First-principles data

Formula  Space group  System  Functional  Remark  Result  experiment
cubic SrTiO3  Pm-3m  Ni substituting for Ti, 1 in 7  GGA-PBEsol  -  theoretical widest gap near the Fermi level 1.128 eV; theoretical gap between filled and empty levels 1.128 eV  undoped SrTiO3 (Pm-3m): band gap = 3.22 eV
SrMg2As2  P-3m1  Li substituting for Mg, under -3% of biaxial strain in the (0001) plane (on the ordered crystal's own axes), 1 in 12  GGA-PBE  -  theoretical widest gap near the Fermi level 1.262 eV; theoretical gap between filled and empty levels 0.000 eV  -
rhombohedral ScYO₃  R3c, No. 161  -  LDA  -  theoretical widest gap near the Fermi level 4.540 eV; theoretical gap between filled and empty levels 4.540 eV  ScYO3 (amorphous): band gap = 6.0 eV (film)
triclinic Bi₂Sb₄Se₂Te₇  P1, No. 1  Ge_Bi center (next to 2 Se and 4 Te), 1/4 substitution  GGA-PBEsol  -  theoretical widest gap near the Fermi level 0.232 eV; theoretical gap between filled and empty levels 0.000 eV  -
LiAuF6  R-3  Cd substituting for Au, 1 in 4  r2SCAN+rVV10  -  theoretical widest gap near the Fermi level 1.445 eV; theoretical gap between filled and empty levels 0.000 eV  -
zinc-blende Si₀.₅Ge₀.₅  -  -  HSE06@PBE  -  theoretical widest gap near the Fermi level 1.109 eV; theoretical gap between filled and empty levels 1.109 eV  Si0.5Ge0.5 (alloy, amorphous): optical gap = 1.43 eV (film, hydrogenated a-Si,Ge:H, about 50 at.% Ge, magnetron sputtered, Tauc plot)
orthorhombic ordered InP₀.₂₅Sb₀.₇₅  Pmm2, No. 25  neutral V_Sb center (site 1 of 2), 32 atoms/cell  r²SCAN  -  theoretical widest gap near the Fermi level 0.265 eV; theoretical gap between filled and empty levels 0.000 eV  -
SeS2  C2  neutral Se interstitial, 24-atom cell  HSE06@PBE  doubtful  theoretical widest gap near the Fermi level 2.061 eV  -